Computed values

| crystal | space group | system | theory | remark | average nearest-neighbor distance [Å] | slab thickness between the outermost nuclei [Å] | minimum interatomic distance [Å] |
|---|---|---|---|---|---|---|---|
| Ti2Ni2AlBi | I-42d | (110) surface, 6.2 Å film | GGA-PBEsol | - | 2.422 | 4.752 | 2.340 |
| (001)-oriented tetragonal platinum germanide Pt8Ge surface | I4/mmm, no. 139 | t_film = 5.9 Å | r²SCAN | - | 2.705 | 3.969 | 2.644 |
| (001)-oriented pyrite-type SiN2 surface | - | t_film = 4.4 Å | HSE | - | 1.576 | 3.046 | 1.478 |
| (110)-oriented tetragonal Mn-Fe-Pt-Ni compound Mn2Fe3Pt2Ni3 surface | P4mm, no. 99 | t_film = 5.5 Å | r²SCAN | not the ground state | 2.498 | 4.360 | 2.314 |
| SrLaCu2Sb2 | P-3m1 | (11-20) surface, 4.4 Å film | r²SCAN | - | 2.701 | 2.548 | 2.530 |
| Mg2LaY2 | Cmcm | (001) surface, 8.2 Å film | r²SCAN | - | 3.293 | 5.644 | 3.190 |
| (110)-oriented tetragonal Pd-Cu-In compound Pd3CuIn2 surface | P4/mmm, no. 123 | t_film = 9.2 Å | r²SCAN | - | 2.673 | 7.458 | 2.591 |
| (110)-oriented cubic Ba-Sr-Pt compound BaSrPt surface | F-43m, no. 216 | t_film = 21.0 Å | r²SCAN | - | 3.182 | 19.02 | 3.014 |